{"formula": "Si(111) terminated with one Br per outermost Si atom", "case": "etch step (*Si)3SiBr + Br2(g) → (*Si)2SiBr2 + *SiBr (Br2 breaking the Si-Si back bond), surface area of 1.15 nm² per cell", "xc": "HSE06-D3(BJ)//r2SCAN+rVV10 with a CCSD(T) cluster correction", "remark": "not checked against measurements", "energy of adsorption before the reaction step (negative if bound) [eV]": -0.23}
{"formula": "α-cristobalite SiO2(101) with 4.9 single Si-OH groups per nm²", "case": "etch step (*NH)3SiF + HF(g) → (*NH)2SiF2 + *NH2 (HF breaking the Si-N back bond; NH in place of three of the site's O neighbours), surface area of 1.63 nm² per cell", "xc": "r2SCAN+rVV10", "remark": "not checked against measurements", "energy of adsorption before the reaction step (negative if bound) [eV]": -0.68, "energy of reaction, separated reactants to product [eV]": -0.61, "product energy relative to the isolated reactants, at the most favourable site found [eV]": -0.73}
{"formula": "otherwise H-covered Si(001)-2×1, with one Ge atom in the nearest like top site that isn't bonded to the site", "case": "reaction Ge2H6(g) → GeH3* + GeH3* (dissociative adsorption) at the two atoms of one dimer (bare Si and bare Si), 2.36 nm² cell", "xc": "rev-vdW-DF2//r2SCAN+rVV10", "remark": "not checked against measurements", "energy of adsorption before reaction, with negative values for bound states [eV]": -0.52, "product energy referenced to the separated reactants [eV]": -2.48}
{"formula": "fluorine-terminated Ge(111) surface", "case": "reaction H2(g) + F* → H* + HF(g) (exchange with a surface group; the two bonds swap partners) at a surface Ge atom, A = 1.25 nm² per surface cell", "xc": "rev-vdW-DF2//r2SCAN+rVV10", "remark": "not checked against measurements", "energy of adsorption before reaction, with negative values for bound states [eV]": -0.04, "E(separated products) − E(separated reactants) [eV]": 0.13}